Calculated properties

learned potential, on a structure that it relaxed and DFT didn't run on (0001)-oriented Co3Al2Ge4 surface in P-3m1, slab: large finished: HCOO adsorption energy from a machine learning potential (structure relaxed with that potential, not DFT) = -0.76 eV